Calculated properties

initially bare Rh(111), after adsorbing 16.1 F per nm², 0.75 nm² cell
functional: r²SCAN+rVV10
remark: a rebuilt layer, which a real surface needn't reach; from a provisional projection; r2SCAN+rVV10's magnetism here may be an artefact
mean ICOHP of the intact back bonds to Rh before the modification (surface Rh bonded to 1 F of the added atoms): -1.27 eV
mean ICOHP of the intact back bonds to Rh after the modification (surface Rh bonded to 1 F of the added atoms): -1.26 eV